First-principles data

TaS₂(0001)/CuSe₂(001), coincidence cell 3
functional: r2SCAN+rVV10
work of separation: 0.351 J/m²
shortest distance across: 2.43 Å
contact potential: 0.866 eV

LaGa₂(0001)/AlGaN₂(100) [wurtzite (11-20)]
functional: r2SCAN+rVV10
shortest distance across: 2.30 Å
interface dipole: -1.46 eV

TaRe2Si [Fm-3m]
functional: r2SCAN
net moment: 0.00 μB per atom

AlP(110)/CaGeN₂(110), coincidence cell 2
functional: r2SCAN+rVV10
work of separation: 1.58 J/m²
shortest distance across: 1.84 Å
interface dipole: 2.25 eV

C15 HfV2 [Fd-3m]
functional: PBEsol
energy of formation: 0.04 eV per atom

ZrN(100)/ZrPtGe(001)
functional: r2SCAN+rVV10
work of separation: 2.41 J/m²
shortest distance across: 2.14 Å
contact potential: -2.52 eV

ScPt(110)/InGaO₃(10-12)
functional: r2SCAN+rVV10
remark: this method failed a lab check: work of separation
work of separation: 2.65 J/m²

Zr(0001)/PtGe(101)
functional: r2SCAN+rVV10
work of separation: 4.05 J/m²
shortest distance across: 2.59 Å
contact potential: -0.574 eV

CaSe(100) on BaZrO₃(100)
functional: r2SCAN+rVV10 with HSE06 band edges
valence offset (film less substrate): 2.29 eV
conduction offset (film less substrate): 0.457 eV

ZnTe(110)/Te(10-10)
functional: r2SCAN+rVV10
work of separation: 0.393 J/m²
shortest distance across: 2.92 Å
interface dipole: 0.503 eV

SrGd₂O₄(001)/SiGe(110)
functional: r2SCAN+rVV10
work of separation: 1.47 J/m²
shortest distance across: 1.71 Å
interface dipole: -1.96 eV

P-3m1 La2O2S(01-11) on P63mc MgTe(11-20)
functional: r2SCAN+rVV10 with HSE06 band edges
valence offset (film less substrate): -1.00 eV
conduction offset (film less substrate): -0.0320 eV